r2SCAN+D3(BJ)-ATM predicts that In at the Sn position in CdGa2SnO6 in C2/c, #15 (substituted fraction x = 1/4) has a total spin magnetic moment of the cell of 1 μB and a maximum local spin moment of 0.252 μB.
HSE06 hybrid DFT gives a neutral native Li interstitial in elpasolite-type K2LiFeF6 (30-site supercell) a total spin magnetic moment of the cell of 14 μB.
TASK predicts that a neutral native Cl interstitial in SnClBr in Pnma, #62 (24-site supercell) (remark: doubtful) has a total spin magnetic moment of the cell of 0.333 μB and a maximum local spin moment of 0.086 μB.
DFT (PBEsol) predicts that Ta at the Ti position in Hf2TiSiC4 in P3m1, #156 (substituted fraction x = 1/4) (remark: doubtful) has a total spin magnetic moment of the cell of 0.241 μB and a maximum local spin moment of 0.008 μB.
r2SCAN meta-GGA predicts that Zr at the Sc position (5-fold site) in Sc3AlO6 in C2/m, #12 (substituted fraction x = 1/12) has a total spin magnetic moment of the cell of 1 μB and a maximum local spin moment of 0.328 μB.
DFT (PBEsol) predicts that a neutral Na vacancy (site 1 of 2) in Na2CdMnCl6 in R3 (30-atom cell) has a total spin magnetic moment of the cell of 14 μB and a maximum local spin moment of 4.344 μB.
DFT (PBEsol) predicts that Ga at the Si position in modified spinel Zn2SiO4 (substituted fraction x = 1/4) (remark: doubtful) has a total spin magnetic moment of the cell of 0.495 μB and a maximum local spin moment of 0.076 μB.
DFT-LDA predicts that a neutral vacant B site in KBO2 in R-3c, #167 (48-site supercell) has a total spin magnetic moment of the cell of 1 μB and a maximum local spin moment of 0.457 μB.
HISS predicts that In at the Sn position in U2Ir2Sn in P4/mbm, #127 (dopant: In, 25%) (remark: doubtful) has a total spin magnetic moment of the cell of 17.21 μB.
DSH gives P at the S position in SrCuSF in P4/nmm, #129 (substituted fraction x = 1/8) (remark: doubtful) a total spin magnetic moment of the cell of 1 μB.
r2SCAN+rVV10 gives Ru at the Fe position in CoFe in P-6m2, #187 (substituted fraction x = 1/18) (remark: doubtful) a total spin magnetic moment of the cell of 79.45 μB.
DFT-LDA gives neutral antisite Pb on the S sublattice in Cs2Pb2STe2 in C2/m, #12 (28-site supercell) a total spin magnetic moment of the cell of 2 μB and a maximum local spin moment of 1.265 μB.